[DFT (r2SCAN)] near-interface As_Si defect on a Si DB site (three N neighbors) in the SiO₂/Si₃N₄ stack, distance from interface 1 into the amorphous Si₃N₄: 2.0 Å (remark: one site in one model; a metastable level in HSE06; the defect moves or rebonds away from this site; the same calculation in HSE06 missed its lab check): E(-1/-2) − EV, with EV of amorphous Si₃N₄ = 2.45 eV